First-principles data

SiO₂(100) (I4̄2d) on cubic ScF₃(110) was studied in r2SCAN+rVV10 with HSE06 band edges, where its valence band offset ΔEv (positive if lower in ScF₃) equals 1.60 eV and its conduction band offset ΔEc (positive if lower in ScF₃) equals 0.634 eV.